Calculated properties

Zr2FeB2 (P4/mbm) was studied in SevenNet-0 (machine-learned potential), where its elastic constant C11 equals 178.2 GPa, its elastic constant C12 equals 179.9 GPa, its elastic constant C13 equals 154.7 GPa, its elastic constant C33 equals 289.2 GPa and its elastic constant C44 equals 65.88 GPa.
Cu4OS (P-43m) was studied in PBEsol (remark: doubtful), where its elastic constant C11 equals 104.3 GPa and its elastic constant C12 equals 96.16 GPa.
Within PBEsol, CaInAlO4 (R3m) (remark: doubtful: the cell is unstable against strain in DFT) is found to have an elastic constant C11 of 200.2 GPa, an elastic constant C12 of 113.7 GPa, an elastic constant C13 of 113.3 GPa, an elastic constant C33 of 262.1 GPa and an elastic constant C44 of -21.74 GPa.
Within PBE, W4GaS8 (F-43m) is found to have an elastic constant C11 of 156.0 GPa, an elastic constant C12 of 70.07 GPa and an elastic constant C44 of -0.11 GPa.
silver (Ag) (Im-3m) was studied in r²SCAN+D3(BJ), where its elastic constant C11 equals 105.2 GPa, its elastic constant C12 equals 114.0 GPa and its elastic constant C44 equals 63.63 GPa.
Experimentally, Sn (Fd-3m) has a C11 of 69 GPa (cubic, single crystal), a C12 of 29 GPa (diamond) and a C44 of 36 GPa (gray tin (α), single crystal). Within CHGNet 0.3.0 (machine-learned potential), diamond cubic tin is found to have an elastic constant C11 of 38.18 GPa, an elastic constant C12 of 44.80 GPa and an elastic constant C44 of -10.01 GPa.
rock-salt lutetium monoselenide was studied in PET-OMAD-S (machine-learned potential), where its elastic constant C11 equals 154.7 GPa, its elastic constant C12 equals 15.81 GPa and its elastic constant C44 equals -15.74 GPa.
Within PET-OMAD-S (machine-learned potential), PbSnTe3 (R3m) is found to have an elastic constant C11 of 51.81 GPa, an elastic constant C12 of 35.72 GPa, an elastic constant C13 of 35.69 GPa, an elastic constant C33 of 69.22 GPa and an elastic constant C44 of 2.83 GPa.
Within PET-OMat-S (machine-learned potential), Bi (Im-3m) is found to have an elastic constant C11 of 29.42 GPa, an elastic constant C12 of 51.63 GPa and an elastic constant C44 of 15.74 GPa.
Within SevenNet-0 (machine-learned potential), Ca4As2Se (P-6m2) is found to have an elastic constant C11 of 37.99 GPa, an elastic constant C12 of 43.64 GPa, an elastic constant C13 of 22.71 GPa, an elastic constant C33 of 60.22 GPa, an elastic constant C44 of 9.76 GPa and a highest zone-centre vibration of the computed cell of 225.2 cm⁻¹.
Within SevenNet-0+D3(BJ) (machine-learned potential), CdPO3 (R3) is found to have an elastic constant C11 of 32.15 GPa, an elastic constant C12 of 26.03 GPa, an elastic constant C13 of 12.19 GPa, an elastic constant C33 of 32.86 GPa and an elastic constant C44 of 0.48 GPa.